Calculated properties

[DFT (r2SCAN)] Ba2Au5Ga [I4mm]: mean atoms-in-molecules (AIM) basin volume for Ba = 27.1 Å3, mean atoms-in-molecules (AIM) basin volume for Au = 29.3 Å3, mean atoms-in-molecules (AIM) basin volume for Ga = 15.9 Å3
[DFT (r2SCAN)] monoclinic Al3Au8Ca3 [#12]: mean atoms-in-molecules (AIM) basin volume for Ca = 13.5 Å3, mean atoms-in-molecules (AIM) basin volume for Au = 27.3 Å3, mean atoms-in-molecules (AIM) basin volume for Al = 7.6 Å3
[r²SCAN+rVV10] orthorhombic SiCl2 (silicon(II) chloride) [#62]: mean atoms-in-molecules (AIM) basin volume for Si = 12.4 Å3, mean atoms-in-molecules (AIM) basin volume for Cl = 34.0 Å3
[DFT (r2SCAN)] Ti4Ta2C3S3 [C2/c]: mean atoms-in-molecules (AIM) basin volume for Ti = 8.8 Å3, mean atoms-in-molecules (AIM) basin volume for Ta = 12.0 Å3, mean atoms-in-molecules (AIM) basin volume for C = 12.8 Å3, mean atoms-in-molecules (AIM) basin volume for S = 18.9 Å3
[r²SCAN+rVV10] WMo2Te2Se2S2 [P3m1]: mean atoms-in-molecules (AIM) basin volume for W = 13.6 Å3, mean atoms-in-molecules (AIM) basin volume for Mo = 14.5 Å3, mean atoms-in-molecules (AIM) basin volume for Te = 29.1 Å3, mean atoms-in-molecules (AIM) basin volume for Se = 24.3 Å3, mean atoms-in-molecules (AIM) basin volume for S = 23.8 Å3
[r²SCAN+U] monoclinic V9O22 [#11]: mean atoms-in-molecules (AIM) basin volume for V = 6.7 Å3, mean atoms-in-molecules (AIM) basin volume for O = 14.1 Å3
[DFT (r2SCAN)] tetragonal AuRuNb2 [#139]: mean atoms-in-molecules (AIM) basin volume for Nb = 13.9 Å3, mean atoms-in-molecules (AIM) basin volume for Ru = 17.8 Å3, mean atoms-in-molecules (AIM) basin volume for Au = 19.8 Å3
[r²SCAN+U] rhombohedral NpSrBr6 [#148]: mean atoms-in-molecules (AIM) basin volume for Sr = 20.2 Å3, mean atoms-in-molecules (AIM) basin volume for Np = 19.6 Å3, mean atoms-in-molecules (AIM) basin volume for Br = 41.5 Å3
[DFT (r2SCAN)] monoclinic Ti4Eu3NaO12 [#6]: mean atoms-in-molecules (AIM) basin volume for Na = 8.3 Å3, mean atoms-in-molecules (AIM) basin volume for Eu = 15.6 Å3, mean atoms-in-molecules (AIM) basin volume for Ti = 6.8 Å3, mean atoms-in-molecules (AIM) basin volume for O = 12.4 Å3
[r²SCAN+rVV10] orthorhombic AgYBaTeSe2 [#63]: mean atoms-in-molecules (AIM) basin volume for Ag = 20.7 Å3, mean atoms-in-molecules (AIM) basin volume for Ba = 27.8 Å3, mean atoms-in-molecules (AIM) basin volume for Y = 15.7 Å3, mean atoms-in-molecules (AIM) basin volume for Te = 38.4 Å3, mean atoms-in-molecules (AIM) basin volume for Se = 36.1 Å3
[DFT (r2SCAN)] rhombohedral PtV8Ta3 [#160]: mean atoms-in-molecules (AIM) basin volume for Ta = 17.3 Å3, mean atoms-in-molecules (AIM) basin volume for V = 12.5 Å3, mean atoms-in-molecules (AIM) basin volume for Pt = 23.2 Å3
[DFT (r2SCAN)] rhombohedral PtSrGe2 [#166]: mean atoms-in-molecules (AIM) basin volume for Sr = 19.3 Å3, mean atoms-in-molecules (AIM) basin volume for Pt = 25.2 Å3, mean atoms-in-molecules (AIM) basin volume for Ge = 21.4 Å3
[DFT (r2SCAN)] orthorhombic AlMo5Nb6 [#71]: mean atoms-in-molecules (AIM) basin volume for Nb = 15.5 Å3, mean atoms-in-molecules (AIM) basin volume for Mo = 18.6 Å3, mean atoms-in-molecules (AIM) basin volume for Al = 14.5 Å3
[r²SCAN+rVV10] monoclinic Sb3TeCl7 [#8]: mean atoms-in-molecules (AIM) basin volume for Sb = 22.0 Å3, mean atoms-in-molecules (AIM) basin volume for Te = 39.9 Å3, mean atoms-in-molecules (AIM) basin volume for Cl = 33.4 Å3
[r²SCAN+U] triclinic VPbF6 [#2]: mean atoms-in-molecules (AIM) basin volume for Pb = 21.9 Å3, mean atoms-in-molecules (AIM) basin volume for V = 6.4 Å3, mean atoms-in-molecules (AIM) basin volume for F = 15.3 Å3
[DFT (r2SCAN)] Y2Ru2Al [Cmce]: mean atoms-in-molecules (AIM) basin volume for Y = 15.8 Å3, mean atoms-in-molecules (AIM) basin volume for Ru = 28.9 Å3, mean atoms-in-molecules (AIM) basin volume for Al = 10.5 Å3